DFT results

Q: What does r2SCAN+rVV10 give for the band of the torsion of OH bonded to Hf (one mode per cell) at the reacting site after the step Hf-O-H* + SiH3(NiPr2) → Hf-O-SiH3* + HNiPr2 (earlier: HfCl4 binds at O-H and loses Cl as HCl, then H2O replaces the grafted group's Cl with OH, releasing HCl (three times)) on OH-terminated α-cristobalite SiO2(101) with 4.9 single Si-OH groups per nm² (1.6 nm² supercell) (remark: not checked against measurements; the product may have lower forms; less sure, as it couples to atoms that were held)?
A: The out-of-plane IR intensity per cell is 11 km/mol.

Task: estimate the rev-vdW-DF2 result for the band of the bend of OH bonded to Si (one mode per cell) at the reacting site after the step O-H* + MoO2Cl2 → O-MoO2Cl* + HCl on Si(100)-(2×1), with one OH and one H on each dimer, and every OH on the same side of the row (1.2 nm² cell) (remark: not checked against measurements; the product may have lower forms).
Answer: out-of-plane IR intensity per cell 100 km/mol